Computed values

Within PET-MAD-S 1.6 (machine-learned potential), the (11-20) surface of CuAlTe2 (R-3m) (6.0 Å film) is found to have a surface energy of 0.59 J/m2. The (100) surface of Li2ScInO4 (I-4m2) (4.2 Å film) was studied in DFT (PBE) (remark: doubtful: it includes the strain energy of another functional's geometry), where its surface energy equals 0.66 J/m2. Within LDA (VWN), the (001) surface of rock-salt ScN (Fm-3m) (11.3 Å film) (remark: doubtful: it includes the strain energy of another functional's geometry) is found to have a surface energy of 1.55 J/m2. Within WC, a (100)-oriented surface of anti-Ruddlesden–Popper Ca4As2O (I4/mmm) (4.5 Å film) (remark: doubtful: it includes the strain energy of another functional's geometry) is found to have a surface energy of 0.83 J/m2. The (110) surface of TaTi (Pm-3m) (4.6 Å film) was studied in rev-vdW-DF2 (remark: doubtful: it includes the strain energy of another functional's geometry), where its surface energy equals 2.14 J/m2. Within DFT-LDA, a (11-20)-oriented surface of ScInO3 (R3c) (10.8 Å film) (remark: doubtful: it includes the strain energy of another functional's geometry) is found to have a surface energy of 1.61 J/m2. Within MACE-MPA-0 (machine-learned potential), the (11-20) surface of CdMnTe2 (P-3m1) (6.1 Å film) is found to have a surface energy of 0.25 J/m2. A (110)-oriented surface of TiVSi4 (F222) (4.1 Å film) was studied in PET-MAD-S 1.6 (machine-learned potential), where its surface energy equals 1.99 J/m2. Within DFT-LDA, a (10-10)-oriented surface of ZrTi2N3 (P-3m1) (10.6 Å film) (remark: doubtful: it includes the strain energy of another functional's geometry) is found to have a surface energy of 3.07 J/m2. A (100)-oriented surface of VMnC (I-4m2) (3.9 Å film) was studied in PW91 (remark: doubtful: it includes the strain energy of another functional's geometry), where its surface energy equals 1.97 J/m2. A (010)-oriented surface of SnSiO4 (Cmmm) (13.0 Å film) was studied in r2SCAN+rVV10 (remark: doubtful: it includes the strain energy of another functional's geometry), where its surface energy equals 1.69 J/m2. Within PET-OMAD-S (machine-learned potential), a (100)-oriented surface of KAgTe (P4/nmm) (14.2 Å film) is found to have a surface energy of 0.30 J/m2.